First-principles data

Task: estimate the r2SCAN+rVV10 result for the (11-1) surface of C2H8Cl2CuN4 (C2/c) (ending in 3 N over H2N).
Answer: moment within spheres of topmost atoms (Cu) 0.47 μB

Q: What does DFT (r2SCAN) give for a (010) slab of Mg1 Mn2 Se3 (Immm) (terminated by Mg1 Mn2 Se3 over Mg1 Mn2 Se3)?
A: The moment within spheres of topmost atoms (Mn) is 4.36 μB.

Task: estimate the r2SCAN+U result for a (100) slab of Fe2 O5 Te1 (P21/c) (terminated by O over Te).
Answer: moment within spheres of topmost atoms (Fe) 3.81 μB

Task: estimate the r2SCAN+U+rVV10 result for a (001) slab of MnC2O4·2H2O (C2/c) (terminated by 2 O over CH2).
Answer: moment within spheres of topmost atoms (Mn) 4.21 μB